Simulation summary

When barium incorporated on the zirconium sublattice in m-ZrO₂ (charge -1, spin 1/2, about C1 symmetry, nucleus: Zr with 7 O at 2.05 to 2.23 Å, 2.19 Å from the atom with the most spin) is calculated with HSE (remark: this charge is never the stable one; the isotropic part is numerically unsure by about 3 MHz; the isotropic part lacks core polarization), the a_iso(⁹¹Zr) is 5.88 MHz.